DFT results

r2SCAN+rVV10 predicts that an O₂Si≡Si• centre near the SiO₂/Si(001) interface, model 2 (0.9 Å into the amorphous SiO2 from interface 1, total charge 0, reaction: Si• + H2 → Si-H + H) (remark: one path at one site in one model; the same calculation in HSE06 missed its lab check) has an activation energy of the forward reaction of 0.87 eV.
r²SCAN predicts that an Si2N• center near the Si₂N₂O/Si(001) interface (0.9 Å into the amorphous Si2N2O from interface 1, total charge +1, reaction: among the atoms of N-H + H on an anion, a step that breaks Si-H, Si-Si, Si-H and N-H and forms Si-Si, Si-N and H-H) (remark: one path at one site in one model; a more direct path may be much lower; an end point may not be fully relaxed; more than one step, with one saddle converged; the path dips below its start; not checked against measurements) has an activation energy of the forward reaction of 0.96 eV.
r²SCAN predicts that V_N near the interfaces of Si₃N₄ on polar-terminated GaN (1.8 Å into the amorphous Si3N4 from interface 2, the N face, (000-1), of GaN against Si3N4, total charge +2, reaction: H in the N vacancy → the vacancy + H on a nearby anion) (remark: one path at one site in one model; not checked against measurements) has an activation energy of the forward reaction of 3.05 eV, an energy of the transition state relative to the final state of 1.20 eV and a reaction energy of 1.85 eV.
HISS predicts that regular O site near the interface between amorphous InGaZnO₄ and amorphous SiO₂ on top of it, model 2 (2.9 Å into the amorphous SiO2 from interface 1, total charge +1, reaction: O-H → H on another O, sought towards the channel's middle) (remark: one path at one site in one model; may include a change elsewhere in the stack; more than one step, with one saddle converged; not checked against measurements) has an activation energy of the forward reaction of 0.68 eV and an energy of the transition state relative to the final state of 3.04 eV.
HSE06 gives an N dangling bond (backed by two Si) near the interface of Si₃N₄ on the polar faces of Al₀.₂₅Ga₀.₇₅N (3.3 Å into the amorphous Si3N4 from interface 1, the metal face, (0001), of Al0.25Ga0.75N against Si3N4, total charge 0, reaction: N-H + H′2 → N-H′ + HH′) (remark: one path at one site in one model; not checked against measurements) an activation energy of the forward reaction of 1.81 eV, an energy of the transition state relative to the final state of 1.81 eV and a reaction energy of 0.00 eV.
HISS gives a Si dangling bond (backed by two Si and one Ge, a centre of the Pb family) near the interface of SiO2 on Si0.75Ge0.25(001) strained to Si (0.9 Å into the Si0.75Ge0.25 from interface 1, total charge 0, reaction: Si-H + HCl → Si-Cl + H2) (remark: one path at one site in one model; not checked against measurements) an activation energy of the forward reaction of 1.08 eV, an energy of the transition state relative to the final state of 1.86 eV and a reaction energy of -0.77 eV.
r2SCAN+rVV10 predicts that V_O defect in the interface region of Al₂O₃ on GaN(0001) (4.8 Å into the amorphous Al2O3 from interface 1, the Ga face, (0001), of GaN against Al2O3, total charge 0, reaction: the O vacancy + H2 → 2 H on its cations) (remark: one path at one site in one model; not checked against measurements) has an activation energy of the forward reaction of 0.99 eV, an energy of the transition state relative to the final state of 2.11 eV and a reaction energy of -1.12 eV.
HISS gives oxygen atom at a regular site near the amorphous HfO₂/amorphous InGaZnO₄ interface (3.3 Å into the amorphous HfO2 from interface 2, total charge +1, reaction: O-H → H on another O, sought towards the channel's middle) (remark: one path at one site in one model; the reactants have a lower arrangement; not checked against measurements) an activation energy of the forward reaction of 0.12 eV.
HSE06 predicts that a near-interface Si dangling bond backed by three Si, HfO₂ on Si(001) (0.6 Å into the Si from interface 1, the upper (001) face of Si against HfO2, total charge +1, reaction: Si-H + H in a bond of the channel → bare Si + H2) (remark: one path at one site in one model; this method missed its lab check) has an activation energy of the forward reaction of 2.49 eV, an energy of the transition state relative to the final state of 1.84 eV and a reaction energy of 0.65 eV.
r2SCAN+rVV10 gives a near-interface oxygen vacancy in the a-Al₂O₃/SnO(001) stack (2.7 Å into the SnO from interface 1, total charge +1, reaction: H in the O vacancy → the vacancy + H on a nearby anion) (remark: one path at one site in one model; not checked against measurements) an activation energy of the forward reaction of 1.61 eV, an energy of the transition state relative to the final state of 0.48 eV and a reaction energy of 1.13 eV.
r²SCAN predicts that O vacancy near the amorphous Al₂O₃/amorphous InGaZnO₄ interface (1.2 Å into the amorphous Al2O3 from interface 1, total charge +1, reaction: H in the O vacancy → the vacancy + H on a nearby anion) (remark: one path at one site in one model; the reactants have a lower arrangement; not checked against measurements) has an activation energy of the forward reaction of 1.82 eV.
HSE06 gives oxygen atom at a regular site near the amorphous Al₂O₃/amorphous InGaZn₄O₇ interface (1.3 Å into the amorphous Al2O3 from interface 2, total charge +1, reaction: O-H → H on another O, sought towards the channel's middle) (remark: one path at one site in one model; the reactants have a lower arrangement; not checked against measurements) an activation energy of the forward reaction of 0.24 eV.
HISS predicts that a regular Hf-O bond near the interface of HfO2/nitrided SiO2 on Si(001) (1.1 Å into the amorphous SiO2 from interface 2, the first interface of SiO2 with HfO2, total charge 0, reaction: Hf-O + H2O → Hf-OH + H-O) (remark: one path at one site in one model; no saddle lies above both ends; not checked against measurements) has an activation energy of the forward reaction of 2.18 eV.
r²SCAN predicts that an O vacancy near the interface of amorphous Al2O3 on amorphous In3GaZn2O8 (1.4 Å into the amorphous Al2O3 from interface 2, total charge 0, reaction: the O vacancy + H2 → 2 H on its cations) (remark: one path at one site in one model; the reactants have a lower arrangement; not checked against measurements) has an activation energy of the forward reaction of 0.68 eV and a reaction energy of -1.62 eV.
r²SCAN gives a dangling bond on a Si atom with two Si-Ge bonds and one Si-Si bond near the interface of a HfO₂/SiO₂ gate stack on Si₀.₇₅Ge₀.₂₅(001) pseudomorphically strained to Si (0.6 Å into the Si0.75Ge0.25 from interface 4, the lower (001) face of Si0.75Ge0.25 against SiO2, total charge 0, reaction: Si-H → bare Si + H in a nearby bond) (remark: one path at one site in one model; the same calculation in HSE06 missed its lab check) an activation energy of the forward reaction of 2.52 eV, an energy of the transition state relative to the final state of 0.83 eV and a reaction energy of 1.69 eV.
r2SCAN+rVV10 gives a C dangling bond (backed by three Si) near the interface of SiO2 on the polar faces of 4H-SiC (0.8 Å into the 4H-SiC from interface 2, the C face, (000-1), of 4H-SiC against SiO2, total charge 0, reaction: C-H + H2O → C-OH + H2) (remark: one path at one site in one model; not checked against measurements) an activation energy of the forward reaction of 4.06 eV, an energy of the transition state relative to the final state of 1.80 eV and a reaction energy of 2.26 eV.
r²SCAN gives O vacancy near the amorphous HfO₂/amorphous InGaZn₄O₇ interface (6.6 Å into the amorphous InGaZn4O7 from interface 2, total charge 0, reaction: the O vacancy + H2 → 2 H on its cations) (remark: one path at one site in one model; not checked against measurements) an activation energy of the forward reaction of 0.80 eV, an energy of the transition state relative to the final state of 1.29 eV and a reaction energy of -0.50 eV.
HISS predicts that an interface-adjacent O vacancy for o-Hf₀.₅Zr₀.₅O₂(100) on a-SiO₂ (0.7 Å into the orthorhombic Hf0.5Zr0.5O2 from interface 1, total charge 0, reaction: the O vacancy + H2 → 2 H on its cations) (remark: one path at one site in one model; the start was held apart, and is no minimum; the H2 is bound to the site; a doubtful saddle; no saddle lies above both ends; more than one step, with one saddle converged; not checked against measurements) has an activation energy of the forward reaction of 0.00 eV.
HSE06 predicts that a Ga DB backed by three N atoms near the interface of SiO₂ with the polar faces of GaN (0.7 Å into the GaN from interface 1, the Ga face, (0001), of GaN against SiO2, total charge 0, reaction: Ga• + H2O → Ga-OH + H) (remark: one path at one site in one model; the released atom ends up bonded, not free; an end point may not be fully relaxed; may include a change elsewhere in the stack; not checked against measurements) has an activation energy of the forward reaction of 1.78 eV.
RPBE gives O vacancy near the amorphous Al₂O₃/amorphous InGa₃Zn₂O₈ interface (1.2 Å into the amorphous Al2O3 from interface 1, total charge 0, reaction: the O vacancy + H2 → 2 H on its cations) (remark: one path at one site in one model; not checked against measurements) an activation energy of the forward reaction of 0.59 eV.
HISS gives O vacancy near the amorphous HfO₂/amorphous SiO₂ interface (2.0 Å into the amorphous HfO2 from interface 1, total charge +2, reaction: H in the O vacancy + H on a nearby anion → the vacancy + H2) (remark: one path at one site in one model; may include a change elsewhere in the stack; not checked against measurements) an activation energy of the forward reaction of 1.12 eV, an energy of the transition state relative to the final state of 0.16 eV and a reaction energy of 0.96 eV.
r²SCAN gives an O vacancy near the interface of amorphous La2O3 on amorphous SiO2 (0.5 Å into the amorphous La2O3 from interface 1, total charge 0, reaction: the O vacancy + H2 → 2 H on its cations) (remark: one path at one site in one model; not checked against measurements) an activation energy of the forward reaction of 0.13 eV, an energy of the transition state relative to the final state of 1.04 eV and a reaction energy of -0.92 eV.
r²SCAN predicts that an O vacancy near the a-Al₂O₃/c-In₂O₃(001) (bixbyite) interface (4.8 Å into the bixbyite In2O3 from interface 2, total charge +1, reaction: H in the O vacancy → the vacancy + H on a nearby anion) (remark: one path at one site in one model; not checked against measurements) has an activation energy of the forward reaction of 1.55 eV, an energy of the transition state relative to the final state of 0.84 eV and a reaction energy of 0.71 eV.
HSE06 gives a near-interface Ge dangling bond backed by three Ge, Al₂O₃ on Ge(001) (0.7 Å into the Ge from interface 1, the upper (001) face of Ge against Al2O3, total charge 0, reaction: among the atoms of Ge• + HF, a step that breaks Ge-Ge and O-H and forms Ge-H and Ge-O) (remark: one path at one site in one model; a more direct path may be much lower; not checked against measurements) an activation energy of the forward reaction of 1.84 eV and an energy of the transition state relative to the final state of 0.04 eV.
RPBE predicts that a threefold-coordinated Ge with two Si and one Ge neighbours and an unpaired dangling bond, near SiO₂ on relaxed Si₀.₅Ge₀.₅(001) (0.5 Å into the Si0.5Ge0.5 from interface 2, total charge 0, reaction: Ge• + H2 → Ge-H + H) (remark: one path at one site in one model; the released atom ends up bonded, not free; the reactants have a lower arrangement; the same calculation in HSE06 missed its lab check) has an activation energy of the forward reaction of 0.20 eV and a reaction energy of -0.55 eV.
r²SCAN gives regular Al–O bond near the interface between amorphous Al₂O₃ and amorphous HfO₂ on top of it (0.3 Å into the amorphous Al2O3 from interface 2, total charge 0, reaction: Al-O + H2O → Al-OH + H-O) (remark: one path at one site in one model; not checked against measurements) an activation energy of the forward reaction of 0.88 eV, an energy of the transition state relative to the final state of 0.07 eV and a reaction energy of 0.81 eV.
HSE06 predicts that a Si dangling bond (backed by three Si, a centre of the Pb family) near the interface of (001) silicon with a Si₄O₅N₂ overlayer (0.9 Å into the Si from interface 1, total charge 0, reaction: Si• + HF → Si-F + H) (remark: one path at one site in one model; a route with other bond changes is lower; the released atom ends up bonded, not free; an end point may not be fully relaxed; more than one step, with one saddle converged; the path dips below its start; not checked against measurements) has an activation energy of the forward reaction of 0.72 eV.
HSE06 gives V_O defect in the interface region of Al₂SiO₅ on GaN(0001) (0.8 Å into the amorphous Al2SiO5 from interface 1, the Ga face, (0001), of GaN against Al2SiO5, total charge +1, reaction: H in the O vacancy → the vacancy + H on a nearby anion) (remark: one path at one site in one model; not checked against measurements) an activation energy of the forward reaction of 2.59 eV.
r²SCAN predicts that the oxygen vacancy near the interface between Al₂O₃ and Ga-terminated GaAs(001) (1.1 Å into the amorphous Al2O3 from interface 1, the upper cation-terminated (001) face of GaAs against Al2O3, total charge +1, reaction: H in the O vacancy → the vacancy + H on a nearby anion) (remark: one path at one site in one model; not checked against measurements) has an activation energy of the forward reaction of 1.39 eV, an energy of the transition state relative to the final state of 0.64 eV and a reaction energy of 0.75 eV.
HISS predicts that O vacancy near the amorphous HfO₂/amorphous In₃GaZn₂O₈ interface (0.5 Å into the amorphous In3GaZn2O8 from interface 2, total charge +2, reaction: H in the O vacancy + H on a nearby anion → the vacancy + H2) (remark: one path at one site in one model; not checked against measurements) has an activation energy of the forward reaction of 1.30 eV, an energy of the transition state relative to the final state of 0.06 eV and a reaction energy of 1.24 eV.
HISS predicts that an Si2N• center near the Si₃N₄/Si(001) interface (1.6 Å into the amorphous Si3N4 from interface 2, total charge +1, reaction: N-H → bare N + H in a nearby bond) (remark: one path at one site in one model; a carrier stays in the bands, so the reacting atoms have another charge; not checked against measurements) has an activation energy of the forward reaction of 3.58 eV.